Simulation summary

zinc-blende GaAs (space group F-43m), +6.75% shear strain between [001] and [110] | HSE06 | mean nearest-neighbour distance: 2.427 Å | shortest center-to-vertex distance in the As coordination polyhedron: 2.427 Å | distance from As to its farthest first-shell neighbor: 2.501 Å